First-principles data

hydroxyl-terminated hexagonal La<sub>2</sub>O<sub>3</sub>(0001) with a surface OH density of 10.0 nm⁻², reaction O-H* + AlEt3 → O-AlEt2* + C2H6 (first ligand exchange), slab model with a 1.20 nm² lateral cell; transition-state theory on HSE06-D3(BJ)//r2SCAN+rVV10 (remark: r2SCAN+rVV10 missed its lab check on barriers); lg(k/s⁻¹), adsorbed state → TS, at 100 °C 5.0; lg(k/s⁻¹), adsorbed state → TS, at 200 °C 6.6; lg(k/s⁻¹), adsorbed state → TS, at 300 °C 7.5; lg(k/s⁻¹), adsorbed state → TS, at 400 °C 8.2
adsorbate-free Cu(111), C atom (in C6H18N3Sn; bonded to 3 H and N; one of 6 alike) of reacted Sn(NMe2)4 (split into C6H18N3Sn (on Cu) and C2H6N (on Cu)), at a coverage of 0.67/nm²; RPBE ΔSCF on r2SCAN+rVV10 geometries (remark: its lab check passed, but had no case like this; other products may be lower); C 1s binding energy (referenced to the Fermi level, calibrated to one measured line) 284.97 eV
one Ta solute atom at a substitutional site 1.9 Å under the FM Co(0001) surface; rev-vdW-DF2 (remark: this method missed its lab check on pure metals); substitution energy of Ta for Co relative to solid Ta and ferromagnetic bulk Co -0.05 eV; segregation energy E<sub>seg</sub> with respect to the same type of site at a depth of 4.0 Å (negative if this site is favoured) -0.06 eV
TiN(001)/m-ZrO<sub>2</sub>(010)/TiN(001) (+5.5 O/nm²), N atom (bonded to 5 Ti at 2.00 to 2.33 Å; 2.9 Å from the defect's centre; in the electrode's outer plane) at interstitial Cl (2.3 Å into the monoclinic ZrO2(010) from the electrode's outer plane) in a stack; LAK ΔSCF on r2SCAN geometries (remark: atoms' shifts narrowly missed their lab check; one small model of the interface); defect-induced shift in the N 1s binding energy of the same atom -0.25 eV
amorphous In-Ga mixed oxide with a molar In-to-Ga ratio of 1:5, Ga atom (bonded to 5 O; 3.67 Å from the defect) at an O vacancy holding two H (charge +2; as one H on metal and a hydroxyl; the missing O was bonded to 3 Ga; nearest metals Ga at 1.9 Å, Ga at 2.2 Å, Ga at 2.3 Å, In at 3.5 Å and Ga at 3.7 Å); DFT-r2SCAN (remark: not checked against measurements; a learned potential made the glass; without the cell's charged background, about 0.2 eV higher per unit of positive charge; with the core hole its sign may differ); Ga 1s binding energy shift in the initial-state approximation, relative to the Ga mean in the pristine film 0.31 eV; ΔE<sub>B</sub>(Ga 1s, initial state) with respect to the same site in the defect-free cell 0.14 eV
wurtzite aluminum nitride in P6<sub>3</sub>mc, hexagonal, Zr–Y defect pair (Zr<sub>Al</sub>–Y<sub>Al</sub>), charge 0, spin 1/2, about Cs symmetry, nucleus: Al with 4 N at 1.86 to 1.90 Å, 3.21 Å from the atom with the most spin, mean of 2 alike; DFT-HSE06 (remark: the isotropic part lacks core polarization); smallest-magnitude principal value of the ²⁷Al hyperfine tensor 14.1 MHz; principal ²⁷Al hyperfine coupling of second-largest magnitude 14.7 MHz; largest-magnitude principal component of A(²⁷Al) 18.0 MHz
Mo2C in Pbcn, S trapped at a vacancy of Mo; RPBE on rescaled r2SCAN geometries (remark: not checked against measurements; the lowest interstitial has a host atom off its site, which may take a high barrier to reach; in the undisturbed crystal it would dissolve less, bind to vacancies more strongly and perhaps move faster); log10 of the vacancy concentration per host atom required to trap 50% of the S at 100 °C -38.0; log10 of the vacancy concentration per host atom required to trap 50% of the S at 400 °C -21.2; log10 of the vacancy concentration per host atom required to trap 50% of the S at 800 °C -13.4
polar orthorhombic (Pca21) HfO2 with La on 6.25% of the cation sites and Ta on 6.25% of the cation sites, (001) film at +2% biaxial strain, one quasi-random Hf28La2Ta2O64 cell, uniform polarization reversal with the polar and spacer layers swapping roles; r2SCAN+rVV10 (remark: not checked against measurements); energy difference between the reversed and initial states at fixed dopant positions -4.0 meV per formula unit; P<sub>s</sub> = ΔP/2 along the c axis 43.7 μC/cm2
amorphous-phase InGaZnO<sub>4</sub>, O atom (bonded to 1 In and 2 Ga; 2.86 Å from the defect) at an O vacancy with one H 2.3 Å away (charge -1; as H on metal; the missing O was bonded to 1 In and 2 Ga; the metals nearest to the vacant site are Ga at 1.5 Å, Zn at 1.6 Å, Zn at 2.3 Å, Ga at 2.5 Å and Ga at 3.0 Å); DFT-r2SCAN (remark: such values missed their lab check; a learned potential made the glass; metals trap two of the electrons, and in HSE06 such forms are almost never as stable as charge +1); ¹⁷O C_Q 6.08 MHz; quadrupolar asymmetry 0.09
amorphous In-Ga-Zn oxide (In:Ga:Zn = 2:1:3), O atom (bonded to 4 Zn; 3.23 Å from the defect) at an O vacancy with one H 3.6 Å away (charge -1; as H on metal; the missing O was bonded to 1 In, 2 Ga and 1 Zn; the metals nearest to the vacant site are Ga at 1.3 Å, In at 1.7 Å, Zn at 2.7 Å, Ga at 3.1 Å and Zn at 3.3 Å); HSE06 on r2SCAN geometries (remark: such values missed their lab check; a learned potential made the glass; metals trap two of the electrons, and in HSE06 such forms are almost never as stable as charge +1); ¹⁷O C_Q 2.57 MHz
wurtzite zinc oxide, Mg–Ag defect pair (Mg<sub>Zn</sub>–Ag<sub>Zn</sub>), charge +1, spin 1, about C1 symmetry, nucleus: Zn with 4 O at 1.95 to 2.03 Å, 3.31 Å from the atom with the most spin; PBEsol on HSE06 geometries; eQV_zz/h (⁶⁷Zn) 10.3 MHz; spin-up minus spin-down electron count in the atom's Voronoi cell 0.009 electrons
hydroxylated α-Al2O3(0001), with 15.3 bridging OH per nm², band of the rock of CH3 bonded to Al (the 2nd highest in wavenumber of 3 such; 4 modes per cell) at the reacting site after the step O-SiMe3* + Al2Me6 → O-Al2Me5* + SiMe4 (earlier: SiMe3(NMe2) binds at O-H and loses NMe2 as HNMe2), 1.4 nm² cell; r2SCAN+rVV10 (remark: the product may have lower forms); contribution of the assigned motion to the band 68 %
(2×2)-O_hcp/Ru(0001) at θ_O = 0.25, C atom (in C2H6N; bonded to 3 H and N; C-N 1.46 Å) of the adsorbed product of the step Hf(NMe2)4 → Hf(NMe2)3* + NMe2*, at a coverage of 0.99/nm²; RPBE ΔSCF on r2SCAN+rVV10 geometries (remark: not checked against measurements; the product may have lower forms); core-level C 1s binding-energy shift (relative to C bonded to 3 H and N in gaseous Hf(NMe2)4, a mean over 8 such atoms, after adding the adsorbate-free surface's work function) -0.53 eV
hydrogen-terminated GaN(000-1) surface, reaction InCH3(g) + H* → InH(CH3)* (insertion in a surface bond) at a surface N atom, 0.75 ML H coverage, 1.05 nm² surface cell; rev-vdW-DF2//r2SCAN+rVV10 (remark: not checked against measurements); binding energy before reaction (negative if bound) -1.07 eV; E<sub>rxn</sub> (product vs. separated reactants) -0.64 eV
silicon diffusion along the CSL heterointerface of Mo(110) and Ta-terminated TaN(0001) in the WC structure, near-coincidence 15:14 cell, rotated through 0.4°, TaN layer under 1.4% and -0.7% in-plane strain; DFT-PBEsol (remark: the same calculation in r2SCAN missed its lab check; an idealized interface; may depend on the cell's width); activation energy for migration of the Si interstitial or interstitialcy along [-111] 2.80 eV
paraguanajuatite (bismuth selenide), Y replacing Bi (Y<sub>Bi</sub>), dopant-favourable growth limit, (Δμ_Y, Δμ_Bi) = (-4.39, 0) eV with respect to the elements; r2SCAN+rVV10 with HSE06 band edges (remark: not checked against measurements); formation energy in the +2 charge state with the Fermi level at the valence band maximum 0.99 eV; formation energy in the 0 charge state with the Fermi level at the valence band maximum 0.17 eV; formation energy with the Fermi level at midgap 0.17 eV
a-In–Ga–Zn–O with cation ratio In:Ga:Zn = 10:1:1, Zn atom (bonded to 5 O; to 4 O without the defect; 2.52 Å from the defect) at an O vacancy holding two H (charge +2; as one H on metal and a hydroxyl; the missing O was bonded to 3 In and 1 Ga; nearest metals Ga at 1.8 Å, In at 2.2 Å, In at 2.5 Å, In at 2.8 Å and In at 3.6 Å); DFT-r2SCAN (remark: not checked against measurements; a learned potential made the glass; includes a lasting rearrangement of the glass; without the cell's charged background, about 0.2 eV higher per unit of positive charge; with the core hole its sign may differ); Zn 1s binding energy shift in the initial-state approximation, relative to the Zn mean in the pristine film -0.24 eV; ΔE<sub>B</sub>(Zn 1s, initial state) with respect to the same site in the defect-free cell -0.28 eV
interstitial O in amorphous In-Ga-Zn oxide (In:Ga:Zn = 2:1:2), at a site where it rests at charge 0 as a peroxide ion, with O bonded to Ga at 1.88 Å, In at 2.24 Å, and O bonded to In at 2.19 Å, In at 2.24 Å; DFT-HSE06 (remark: a learned potential made the glass; not checked against measurements, and a related check on crystals missed; one site in one model; includes a lasting rearrangement of the glass); E(2−/0) - E<sub>VBM</sub> 1.45 eV
clean Si(111)-2×2 with adatoms, reaction Si3H8(g) → Si2H5* + SiH3* (dissociative adsorption; Si2H5 goes to the Si adatom and SiH3 to the Si rest atom) at an adatom and the nearest rest atom (bare Si and bare Si), 1.54 nm² cell; HSE06-D3(BJ)//r2SCAN+rVV10 (remark: not checked against measurements); initial-state adsorption energy ΔE<sub>ads</sub> (negative if energetically favourable) -0.75 eV; energy change on forming the product from the separated reactants -2.50 eV
V_Ga near the interface of SiO<sub>2</sub> on polar GaN surfaces, 0.6 Å into the GaN from interface 1 (Ga-face (0001) GaN against SiO<sub>2</sub>), site bonded to 3 N + 1 O; TASK (remark: one site in one model; a nearby site is lower; a lower state of another sort isn't counted; includes a wider rearrangement of the stack; the same calculation in HSE06 missed its lab check); defect effective U parameter centered on charge state -2 0.89 eV
aqueous Ge(SiH<sub>3</sub>)(OH)<sub>2</sub>-SiH<sub>3</sub> + OH⁻ reaction (Ge–Si cleavage, SiGe cluster model), extra explicit waters: 4, etchant: 1 M, mechanism: associative; ωB97M-V/SMD//B3LYP-D4 (remark: this method missed its lab check; ωB97M-V's barriers for Ge and SiGe are far above those from measured etch rates); overall free-energy barrier ΔG‡ (25 °C, largest climb from the reactants or any earlier minimum) 70.6 kJ/mol; log10 of the per-bond transition state theory rate in s⁻¹ at 25 °C in 1 M etchant 0.4; base-10 logarithm of the second-order rate constant per bond in L/(mol·s) from the Eyring equation at 25 °C and infinite dilution 0.4
a-SiO<sub>2</sub> bearing 4.1 Si–CH<sub>3</sub> groups per nm², one impact of a neutral 25 eV Kr atom, incident along the normal, aimed at a point 0.1 Å from the highest Si atom, on a line that passes 1.28 Å from H 1.7 Å above the top and 1.40 Å from C 0.8 Å above the top, slab at 0 K, at the moment of the greatest force on the projectile; RPBE on r2SCAN geometries (remark: not checked against measurements; one trajectory, not a mean; a learned potential made the glass); potential energy with respect to the substrate at rest and the projectile at infinite separation 12.09 eV
adsorbate-free Ir(111), Mo atom (in Cl2MoO; bonded to O and 2 Cl, and to 2 Ir of the surface) of the adsorbed product of the step MoO2Cl2 → MoOCl2* + O*, at a coverage of 0.98/nm²; r2SCAN ΔSCF on r2SCAN+rVV10 geometries (remark: its lab check passed, but had no case like this; its calibration, in a metal, may not carry over; the product may have lower forms; less sure for a transition metal in a compound); Mo 3d5/2 binding energy (referenced to the Fermi level, calibrated to one measured line) 229.36 eV
Si-terminated tetragonal WSi<sub>2</sub>(112) with one W atom 5.1 Å below the surface replaced by Nb; RPBE on rescaled rev-vdW-DF2 geometries (remark: the same calculation in rev-vdW-DF2 missed its lab check on pure metals); substitution energy E<sub>sub</sub> (Nb on the W site, elemental solid reference states) -0.32 eV